Simulation summary

## USSe (Pnma), +1% [100] uniaxial strain
MVS results
remark: doubtful: the cells may be in different spin or electronic states, so their differences needn't come from the stated change
maximum atom-resolved spin moment: 2.047 μB